Simulation summary

HSE06-D3(BJ)//r2SCAN+rVV10 run on BaF2(111), reaction BaCl2* → Ba vacancy + BaCl2(g) at a top Ba atom (originally bonded to 7 F), 1.48 nm² cell (remark: not checked against measurements) finished: energy change on desorption of the etch product = 6.05 eV
RPBE on r2SCAN geometries run on NbSi2 in P6222, Hf on Si's site, rich limits set by the pure elements or spontaneous vacancies, ignoring other compounds (remark: not checked against measurements) finished: Hf impurity formation energy in the Nb-rich limit, referenced to bulk Hf = 0.88 eV, Hf impurity formation energy in the Si-rich limit, referenced to bulk Hf = 1.67 eV
TASK on r2SCAN geometries run on CdTe (F-43m) with As replacing 3.12% of the Te atoms (4.5×10²⁰ cm⁻³), neutral dopants in a periodic supercell, lattice constants fixed at the undoped r2SCAN+rVV10 values, without SOC (remark: not checked against measurements) finished: doping-induced valence band edge shift (aligned at the host cores) = 0.084 eV, VBM spectral weight = 94 %, As-projected weight of the valence-band edge = 6.0 %, doping-induced conduction band edge shift (aligned at the host cores) = 0.018 eV, Bloch character retained by the conduction band edge = 100 %, As contribution to the conduction band minimum = 1.5 %
RPBE on r2SCAN geometries run on RuTi in Pm-3m, K diffusion via vacancies, substituting for Ti, as a complex with a vacant Ti site (remark: the same calculation in r2SCAN missed its lab check; may not be converged with the cell's size; an upper bound) finished: Ea for diffusion at constant cv = 2.37 eV
HSE06 run on Ga at the As site near the GaAs(110) interface with HfO2 on top, interface 1, upper (110) surface of GaAs adjoining HfO2: site 3.1 Å within GaAs, bonded to 4 Ga (remark: one site in one model; a metastable level; this method missed its lab check) finished: Fermi level position above the GaAs VBM where the stable charge state changes between +1 and 0 = 0.13 eV, (+1/0) charge transition level below the CBM of GaAs = 1.11 eV, ε(+1/0) − E_VBM, a-HfO2 = 3.59 eV, E_CBM(a-HfO2) − ε(+1/0) = 1.97 eV, Fermi level position above the GaAs VBM where the stable charge state changes between 0 and -1 = 0.85 eV, (0/-1) charge transition level below the CBM of GaAs = 0.40 eV
ωB97M-V/SMD//B3LYP-D4 run on the aqueous cleavage of the Si-O bond of SiH(CH3)2-OSiH3 (a cluster model of a silylated oxide or low-k film) by HF, 3 further explicit waters, etchant at 1 mol/L, associative path (remark: this method missed its lab check; in ωB97M-V/SMD it lies below a neighboring minimum, so is no barrier from that side) finished: G(TS1) − ΣG(isolated reactants) at 25 °C (Si–F bond formation and 2 H transfers) = 80.3 kJ mol⁻¹
LAK on r2SCAN geometries run on Be-substituted SiGe (F-43m, Si-site dopant fraction 6.25%, dopant concentration 1.5×10²¹ cm⁻³), non-SOC calculation, ordered alloy host at its undoped r2SCAN lattice constants, periodic neutral impurity array (remark: not checked against measurements; the Fermi level is uncertain) finished: VBM position above EF = 0.698 eV, depth of EF below the CB edge = 1.677 eV
HSE06 on r2SCAN geometries run on amorphous In-Ga-Zn-O (In:Ga:Zn = 3:1:1), In atom (neighbours O at 2.06, 2.09, 2.10, 2.12 and 2.18 Å; nearest metal In at 3.19 Å; 2.17 Å from the defect) at an O vacancy with one H 2.9 Å away (charge 0; as H on metal; the missing O was bonded to 2 In, 1 Ga and 1 Zn; the metals nearest to the vacant site are Ga at 1.6 Å, In at 2.2 Å, In at 2.3 Å, Zn at 2.4 Å and Ga at 3.2 Å) (remark: not checked against measurements; a learned potential made the glass; the structure isn't a minimum in HSE06; it may ionize in a larger cell; this method's Ga and In couplings were 30 to 70% too small in two measured radicals; the isotropic part lacks core polarization; this form is never the stable one in HSE06) finished: a_iso(¹¹⁵In) = 83.6 MHz, A_min(¹¹⁵In) (hyperfine principal value of smallest magnitude) = 75.8 MHz, middle eigenvalue of the In-115 hyperfine matrix (ordered by magnitude) = 77.7 MHz, principal value of A(¹¹⁵In) with the largest magnitude = 97.2 MHz